DFT results

Calculations on Va_Ir⁰ (4-fold site) in ThIr₂Si₂ (space group P4/nmm, No. 129) (30-atom supercell, elemental reference states) with DFT-r2SCAN yield a formation energy of 2.7 eV.
With DFT-PBEsol, we obtain for a neutral Hf vacancy in a sheet of HfTaS2Te2 (36-atom cell, from the pure elements) a formation energy of 3.6 eV.